Computed values

tetragonal W2Co9Ni [No. 123] by r²SCAN -> slope of ln(magnetic moment) vs. ln(volume) 1.31, bulk modulus under hydrostatic loading 257 GPa